{"formula": "CaZnSi3O8", "sg": "P-1, no. 2", "case": "Be at an interstitial site", "xc": "r2SCAN, against HSE06's band edges", "defect's donor level, below the conduction-band bottom [eV]": 2.02, "defect's deepest level, from the nearer band edge [eV]": 2.02}
{"formula": "Nb3Pd", "sg": "Cmmm", "xc": "r²SCAN", "shear modulus [GPa]": 60, "Young's modulus [GPa]": 162}
{"formula": "Mg2HgZnSe4", "sg": "I-42m", "xc": "G₀W₀@r2SCAN", "calculated band gap by G0W0 [eV]": 2.55}
{"formula": "TaFePt6", "sg": "P4/mmm", "xc": "r²SCAN", "density [g/cm³]": 19.27, "energy above competing phases [meV/atom]": -17, "cohesive energy [eV/atom]": 6.36, "states at Fermi level [per eV per atom]": 0.52}
{"formula": "CaThBr6", "sg": "Pmma", "xc": "r2SCAN+rVV10", "density [g/cm³]": 5.36, "energy above competing phases [meV/atom]": 44, "cohesive energy [eV/atom]": 4.21}
{"formula": "V3Zn", "sg": "Cmmm, no. 65", "xc": "r²SCAN", "remark": "the magnetic order is undecided", "largest atomic moment [μB]": 0.56, "magnetisation [T]": 0.00, "size of the spin polarisation at Fermi level [%]": 0.00, "lead of parallel spins over the best other order [meV per magnetic atom]": -1}
{"formula": "KTbPdO3", "sg": "C2/m, no. 12", "xc": "r²SCAN", "volume [Å³ per atom]": 14.9}
{"formula": "half-Heusler LiZnAs", "sg": "F-43m, no. 216", "xc": "r²SCAN", "volume [Å³ per atom]": 17.2}
{"formula": "μ-Nb6Ni7 (0001) surface", "xc": "RPBE", "adsorption energy of whole CO2 in RPBE [eV]": -1.79}
{"formula": "ScNiZn (011) surface", "sg": "Cmcm, no. 63", "case": "no spin", "xc": "r²SCAN", "work function [eV]": 3.61}
{"formula": "ordered Ge0.5Si0.5S2", "sg": "I-4, no. 82", "case": "neutral S vacancy, S-rich", "xc": "r²SCAN", "formation energy [eV]": 1.97}
{"formula": "Ti6N5", "sg": "C2/m", "case": "neutral N vacancy", "xc": "r²SCAN", "change of the net moment by a vacancy [μB]": 0.20}
{"formula": "Ti3GeO8 (101) surface", "sg": "C222, no. 21", "xc": "HSE06, as a correction to r2SCAN", "remark": "about 1.0 eV less on a face of like energy", "electron affinity by HSE06 [eV]": 4.35, "ionisation energy by HSE06 [eV]": 8.32}
{"formula": "PdGa15Ge4Sb8Te4 (10-1) surface", "sg": "Cm, no. 8", "xc": "r2SCAN+rVV10", "surface energy [J/m²]": 0.70}
{"formula": "Zr5O2", "sg": "C2/c", "case": "(100) surface", "xc": "r²SCAN", "adsorption energy of H by r2SCAN [eV]": -1.15}
{"formula": "LaRhGe2", "sg": "Cmcm, no. 63", "xc": "r²SCAN", "volume [Å³ per atom]": 20.7}
{"formula": "RbSrNb2O6 (101) surface", "sg": "P4/mmm, no. 123", "xc": "r2SCAN+rVV10", "surface energy [J/m²]": 1.43}
{"formula": "LaPd4In2", "sg": "I4/mmm, no. 139", "case": "neutral Pd vacancy", "xc": "r²SCAN", "change of the net moment by a vacancy [μB]": 0.00}
{"formula": "Cd24Be5GeSe30", "sg": "C2, no. 5", "xc": "HSEsol", "formation energy [eV per atom]": -0.71}
{"formula": "TiV8", "sg": "I4/mmm, no. 139", "xc": "r²SCAN", "density [g/cm³]": 6.05, "energy above competing phases [meV/atom]": 107, "cohesive energy [eV/atom]": 4.57, "states at Fermi level [per eV per atom]": 1.11}
{"formula": "senarmontite (Sb2O3)", "experiment": "density = 5.583 g/cm³ (senarmontite, X-ray density); Sb2O3 (phase not stated): cohesive energy = 4.0547 eV per atom (0 K)", "xc": "r²SCAN", "density [g/cm³]": 5.37, "energy above competing phases [meV/atom]": -57, "cohesive energy [eV/atom]": 4.13}
{"formula": "CdAs2O6", "sg": "P-31m", "xc": "r²SCAN", "density [g/cm³]": 5.97, "energy above competing phases [meV/atom]": -65, "cohesive energy [eV/atom]": 4.06}
{"formula": "Ag8In8Te7Se8Cl", "sg": "C2", "xc": "GGA-PBEsol", "density [g/cm³]": 5.75, "energy above competing phases [meV/atom]": 52, "states at Fermi level [per eV per atom]": 0.16}
{"formula": "Th5Co2", "sg": "C2/c", "case": "(100) surface, no spin", "xc": "r²SCAN", "surface energy [J/m²]": 1.20}